DFT results

At the SevenNet-l3i5 (machine-learned potential) level, tetragonal BaCuTe₂ (space group I4̄m2, #119) shows a lowest zone-center optical phonon frequency (negative if imaginary) of 47.99 1/cm. At the DFT-r2SCAN level, ZnS (space group P3m1) (+1% biaxial strain in the (11-20) plane) shows a lowest zone-center optical phonon frequency (negative if imaginary) of 27.78 1/cm, a one-third of the trace of the high-frequency dielectric tensor of 5.424 and a polarization-averaged long-wavelength refractive index of 2.329. In experiments on unstrained ZnS (phase not stated), the electronic permittivity is 5.1 (square of refractive index) and the refractive index is 2.4 (at 532 nm). At the DFT-HSE06 level, tetragonal Sc₃CdGa₂ (space group P4/mmm, #123) shows a lowest zone-center optical phonon frequency (negative if imaginary) of 92.87 1/cm. At the DFT-r2SCAN level, Mg2PdO4 (space group Cmmm) shows a lowest zone-center optical phonon frequency (negative if imaginary) of 169.3 1/cm, a one-third of the trace of the high-frequency dielectric tensor of 4.628 and a polarization-averaged long-wavelength refractive index of 2.151. According to PET-OMat-S (machine-learned potential), Pb5Se4Te (space group R3m) has a lowest zone-center optical phonon frequency (negative if imaginary) of 22.71 1/cm. At the DFT-r2SCAN level, tetragonal PdAu₃Zn₄ (space group P4/mmm, #123) shows a lowest zone-center optical phonon frequency (negative if imaginary) of 42.98 1/cm. At the HSE06+D3 level, rhombohedral Se (space group R3̄, #148) (at 6 GPa) shows a lowest zone-center optical phonon frequency (negative if imaginary) of 99.37 1/cm. According to rVV10, monoclinic CH₅NO₂ (space group Pc, #7) (at 4 GPa) has a lowest zone-center optical phonon frequency (negative if imaginary) of 55.78 1/cm.